Q: What does r²SCAN+rVV10 give for the reaction Al-O + HBr → Al-Br + H-O of one molecule with one Al-O bond in Al3O3N in non-crystalline form (at one 1.95 Å bond picked for a low transition state, with the attacked Al bonded to 4 O and 1 N, and the leaving O to 3 Al at angles of 109° and 138° to the bond, before the molecule comes) (remark: a learned potential made the glass)?
A: The Bader charge on the attacked Al atom is 2.50 e and the Bader charge q(O) of the leaving atom is -1.67 e.